We ran r2SCAN+rVV10 on wurtzite GaN with 33.3% Ca and 16.7% Nb on the cation sublattice (fully relaxed, single Ga₂₄Ca₁₆Nb₈N₄₈ SQS) (remark: this method missed its lab check) and found that its basal-plane high-frequency permittivity ε∞,11, 3 ∥ c is 6.11 and its εzz^∞ (z ∥ c) is 6.17.
When the gas-phase ion-pair formation e⁻ + Mo(NtBu)(NH2)2 → Mo(NtBu)(NH2)⁺ + NH2⁻ + e⁻ is calculated with B2GP-PLYP-D3(BJ)//ωB97X-D3(BJ) (remark: not checked against measurements; a ground state's spin is unsure; spin-contaminated), the thermochemical reaction threshold ΔE(0 K) is 9.56 eV.
When the aqueous cleavage of the Si-N bond of Si(NH2)F2-N(SiH3)2 (a cluster model of silicon nitride) by HF (3 further explicit waters, etchant at 1 mol/L, associative path) is calculated with PBE0-D3(BJ)/SMD//B3LYP-D4 (remark: this method missed its lab check; ωB97M-V's Si-N barriers are far below those from measured etch rates), the effective activation Gibbs energy at 25 °C (maximum rise above the lowest preceding minimum, reactants included) is 39.7 kJ/mol and the base-10 logarithm of the per-bond Eyring rate in s⁻¹ at 25 °C and an etchant concentration of 1 mol L⁻¹ is 5.8.
When the gas-phase dissociative electron attachment e⁻ + SiMe(NEt2) → SiMe⁻ + NEt2 is calculated with CCSD(T)//ωB97X-D3(BJ) (remark: not checked against measurements), the thermochemical reaction threshold ΔE(0 K) is 3.21 eV.
We ran r²SCAN on 4H-SiC (P63mc) with Sn on 2.08% of the Si sites (1.0×10²¹ cm⁻³) (periodic array of neutral dopants, site beside 4 C (hexagonal), at the undoped r2SCAN lattice, site symmetry 3m) (remark: not checked against measurements; another form is close in energy, and other methods may prefer it) and found that its c-axis lattice strain upon cell relaxation is 0.325 %, its linear strain transverse to c on releasing the cell constraint is 0.329 %, its dopant lattice expansion coefficient β = (Δa/a)/N is 3.25 Å3 and its calculated band gap change due to dopant-induced lattice strain alone is 0.001 eV.
We ran r²SCAN on N on O's site in amorphous InGaZnO4 (cooled at 270 K/ps) (at an O site originally bonded to Ga at 1.88 Å, In at 2.08 Å, Zn at 2.28 Å, In at 2.36 Å) (remark: a learned potential made the glass; not checked against measurements, and a related check on crystals missed; one site in one model; includes a lasting rearrangement of the glass) and found that its (-/+) transition level above the valence band is 0.50 eV.
When an α-In2Se3-type monolayer of In2Se3 (at -4% biaxial strain, uniform polarization reversal at fixed lattice, starting with the fourfold metal below and sixfold above, s is the path length over all atoms) is calculated with r2SCAN+rVV10 (remark: not checked against measurements), the energy relative to the start at s = 2.93 Å is -90.9 meV per 5-atom cell, the energy relative to the start at s = 3.38 Å is -71.3 meV per 5-atom cell, the energy relative to the start at s = 3.85 Å is -20.9 meV per 5-atom cell, the energy relative to the start at s = 4.29 Å is 6.5 meV per 5-atom cell, the energy relative to the start at s = 4.69 Å is 10.1 meV per 5-atom cell and the energy relative to the start at s = 5.08 Å is 4.2 meV per 5-atom cell.
When one magnesium atom on an unsupported, defect-free monolayer of 1H-TaS₂ (transition-state structure for through-plane migration across the sheet) is calculated with rev-vdW-DF2, the structural deformation energy of the sheet is 5.61 eV.
When free-standing puckered monolayer GeSe with two neighboring selenium vacancies in the same atomic plane is calculated with HSE, the stable charge state at midgap Fermi level is 0.00 e, the highest stable charge state is 1 e and the minimum stable defect charge q_min is -2 e.
We ran binary-encounter-Bethe (BEB) theory on Hartree-Fock orbitals with an ωB97M-V threshold on gaseous MoCl5(NMe3) (name: pentachloro(trimethylamine)molybdenum) (remark: not checked against measurements; its ionization threshold is unsure; Hartree-Fock's electronic state may differ from DFT's) and found that its total electron-impact ionization cross section at 70 eV is 29.5 Å², its total electron-impact ionization cross section at 100 eV is 28.7 Å², its total electron-impact ionization cross section at 200 eV is 22.6 Å², its total electron-impact ionization cross section at 500 eV is 13.2 Å² and its total electron-impact ionization cross section at 1000 eV is 7.96 Å².
When the reaction SiH3(nBu) → C4H11Si* + H* (by C-H scission, with the H going to the surface's N; SiH3(nBu) = butylsilane) on bare TiN(100) surface (1.16 nm² of surface per supercell) is calculated with optB88-vdW//r2SCAN+rVV10 (remark: r2SCAN+rVV10 missed its lab check on barriers), the reaction barrier from the adsorbed state is 1.56 eV and the TS energy relative to separated reactants is 0.56 eV.
When wurtzite GaN, 180° domain wall, (112̄0) wall plane (armchair IDB, +5% biaxial strain in the c-plane) is calculated with HSE06 on r2SCAN+rVV10 geometries (remark: not checked against measurements; small changes of the gap are unreliable), the calculated E_gap (of a single domain, on the supercell's k-mesh) is 2.51 eV, the calculated E_gap (with the walls, on the supercell's k-mesh) is 2.48 eV, the VBM position relative to the single-domain VBM is 0.03 eV and the CBO relative to a single domain is 0.00 eV.
We ran PBEsol ΔSCF on r2SCAN+rVV10 geometries on a surface Al atom (bonded to F and 4 O, and to S of the adsorbate; 1.8 Å below the adsorbate-free surface's top heavy atom) beside intact adsorbed H2S on Al₂O₃ (amorphous, 7.2 surface F per nm²) (adsorbed at a surface density of 0.90 × 10¹⁴ per cm²) (remark: its lab check passed, but had no case like this; one small patch, and a learned potential made the glass; the surface is metastable, as it has a lower form; a bond of the surface opens) and found that its ΔEB(Al 2p3/2) relative to the substrate line is 0.50 eV.
When the reaction O-H* + Ru(EtCp)2 → O-Ru(EtCp)* + EtCpH (Ru(EtCp)2 = bis(ethylcyclopentadienyl)ruthenium) at a full inhibitor layer of butylphosphonic acid (bound by BuPO3H2 + OH* → PC4H10O3* + H2O; 0.7 per nm²) on methylated amorphous SiO₂ with 2.8 Si-CH₃/nm² and 1.4 OH/nm² (model of SiOCH) (A = 1.45 nm², P = 10 Pa) is calculated with transition-state theory on optB88-vdW//r2SCAN+rVV10 (remark: not checked against measurements; one patch of a glass that a learned potential made; the slab may have a lower form; with estimated vibrations), the common logarithm of the forward reaction rate coefficient (per second, from the adsorbed state) at 250 °C is -9.5.
When an added Li atom in a-Si₄O₅N₂ (in charge state +1, EF = (E_VBM + E_CBM)/2, averaged over the most favourable site per cell) is calculated with PBEsol on r2SCAN geometries (remark: not checked against measurements; a learned potential made the glass), the solution energy relative to bulk Li is -1.39 eV and the solution energy relative to an isolated Li atom is -3.07 eV.
When the recoil ejection of SiH from the surface of H-Si(110) with one Si-H bond on each topmost Si atom (kick 50° from the outward normal at a random open azimuth to the group SiH as a whole, which has 3 Si-Si bonds to the surface and whose Si lies 1.22 Å below the highest atom, 1.25 nm² cell at 0 K) is calculated with r2SCAN+rVV10 on r2SCAN geometries (remark: the same calculation in r2SCAN missed its lab check on differences between elements' cohesive energies), the energy cost of removing a neutral SiH group with both fragment and surface held rigid is 7.47 eV.